Mo native oxide, modeled as a-MoO3 with 4.1 OH/nm², reaction [C4H9S]* + Ru(tmm)(CO)3 → [C4H9S]Ru(tmm)(CO)2* + CO (Ru(tmm)(CO)3 = tricarbonyl(trimethylenemethane)ruthenium) at a full inhibitor layer of butanethiol (bound by BuSH + OH* → C4H9S* + H2O; 4.1 per nm²), 1.46 nm² supercell | HSE06-D3(BJ)//r²SCAN+rVV10 (remark: not checked against measurements; from a constrained structure, not a true saddle; its electronic state is in doubt; one patch of a glass that a learned potential made) | transition-state energy (relative to the separated reactants): 1.96 eV | activation barrier (from the adsorbed state): 2.71 eV
alpha-cristobalite SiO2(101) with 4.9 surface OCH3 sites/nm², reaction OMe* + RuO4 → RuO4(OMe)* (bound by one of its O in the place of that OMe), in-plane cell area 1.63 nm², pressure of the gas 10 Pa | transition-state theory on HSE06-D3(BJ)//r²SCAN+rVV10 (remark: r2SCAN+rVV10 missed its lab check on sticking probabilities; with estimated vibrations) | log10 of the rate constant of the reaction from the adsorbed state in s⁻¹ (250 °C): -2.3
amorphous HfO2 with 6.7 F per nm², reaction MoO2Cl2 → MoO2Cl* + Cl* at a full inhibitor layer of (dimethylamino)trimethylsilane (bound by SiMe3(NMe2) + F* → C2H6N* + SiC3H9F; 2.5 per nm²), 1.19 nm² cell | ωB97M-V//r²SCAN+rVV10 (remark: not checked against measurements; one patch of a glass that a learned potential made; the slab has a lower form) | reaction energy (from the separated reactants to the adsorbed products): -1.33 eV
bare W(110) surface, reaction Mo(C6H6)2 → Mo(C6H6)* + C6H6* at a full inhibitor layer of butanethiol (bound by BuSH → C4H9S* + ½ H2; 6.1 per nm²), 1.48 nm² supercell | rev-vdW-DF2//r²SCAN+rVV10 (remark: not checked against measurements; from a constrained structure, not a true saddle; the inhibitors move aside, over an unknown barrier) | activation barrier (from the adsorbed state): 9.07 eV